Simulation summary

rev-vdW-DF2 run on adsorbate-free Al(111) surface, ordered monolayer of the alkyne C20H38 (R-C≡CH → RCC* + ½ H2, R = octadecyl), areal density 4.84 nm⁻², 1-molecule supercell (remark: not checked against measurements) finished: work function of the bare surface = 4.32 eV
BEEF-vdW on rev-vdW-DF2 geometries run on uncoated θ-TaN(0001) whose outermost layer is Ta, ordered monolayer of the carboxylic acid C11H5F17O2 (R-COOH → RCOO* + ½ H2, R = 1H,1H,2H,2H-perfluorodecyl), areal density 3.84 nm⁻², 2-molecule supercell (remark: not checked against measurements) finished: work function of the bare surface = 5.25 eV
optB88-vdW on rev-vdW-DF2 geometries run on adsorbate-free Ag(111) surface, ordered monolayer of the alkyne C8H6 (R-C≡CH → RCC* + ½ H2, R = phenyl), areal density 3.97 nm⁻², 2-molecule supercell (remark: not checked against measurements; noisy by about 0.05 eV) finished: work function of the bare surface = 4.81 eV
BEEF-vdW on rev-vdW-DF2 geometries run on bare Ir(111), ordered monolayer of the carboxylic acid C8H8O2 (R-COOH → RCOO* + ½ H2, R = benzyl), 4.49 molecules per nm², 2 per cell (remark: not checked against measurements) finished: work function of the bare surface = 5.72 eV
r2SCAN+rVV10 on rev-vdW-DF2 geometries run on adsorbate-free Ti(0001) surface, ordered monolayer of the carboxylic acid C5H10O2 (R-COOH → RCOO* + ½ H2, R = butyl), areal density 3.85 nm⁻², 2-molecule supercell (remark: not checked against measurements; r2SCAN+rVV10's magnetism here may be an artefact) finished: work function of the bare surface = 4.62 eV
r2SCAN+rVV10 on rev-vdW-DF2 geometries run on adsorbate-free Au(111) surface, ordered monolayer of the thiol C11H24OS (R-SH → RS* + ½ H2, R = 11-hydroxyundecyl), areal density 5.49 nm⁻², 2-molecule supercell (remark: not checked against measurements; without the herringbone reconstruction) finished: work function of the bare surface = 5.28 eV
r2SCAN+rVV10 on rev-vdW-DF2 geometries run on adsorbate-free Rh(111) surface, ordered monolayer of C6H6O (R-OH → RO* + ½ H2, R = phenyl), areal density 4.02 nm⁻², 2-molecule supercell (remark: not checked against measurements) finished: work function of the bare surface = 5.24 eV
rev-vdW-DF2 run on bare (110) surface of RuO2, ordered monolayer of the amine C18H39N (R-NH2 → RNH2*, R = octadecyl), areal density 5.1 nm⁻², 2-molecule supercell (remark: not checked against measurements; r2SCAN+rVV10's magnetism here may be an artefact) finished: work function of the bare surface = 5.68 eV
optB88-vdW on rev-vdW-DF2 geometries run on bare Pd(111), ordered monolayer of the thiol C12H26S (R-SH → RS* + ½ H2, R = dodecyl), 3.81 molecules per nm², 1 per cell (remark: not checked against measurements; r2SCAN+rVV10's magnetism here may be an artefact; noisy by about 0.05 eV) finished: work function of the bare surface = 5.59 eV
BEEF-vdW on rev-vdW-DF2 geometries run on adsorbate-free Pt(111) surface, ordered monolayer of the sulfonic acid C4H10O3S (R-SO3H → RSO3* + ½ H2, R = butyl), areal density 5 nm⁻², 1-molecule supercell (remark: not checked against measurements) finished: work function of the bare surface = 5.92 eV
r2SCAN+rVV10 on rev-vdW-DF2 geometries run on adsorbate-free Ta(110) surface, ordered monolayer of the carboxylic acid C13H10O2 (R-COOH → RCOO* + ½ H2, R = biphenyl-4-yl), areal density 3.72 nm⁻², 2-molecule supercell (remark: not checked against measurements) finished: work function of the bare surface = 5.01 eV
BEEF-vdW on rev-vdW-DF2 geometries run on bare Cu(100), ordered monolayer of the thiol C11H25NS (R-SH → RS* + ½ H2, R = 11-aminoundecyl), 5.26 molecules per nm², 2 per cell (remark: not checked against measurements) finished: work function of the bare surface = 4.74 eV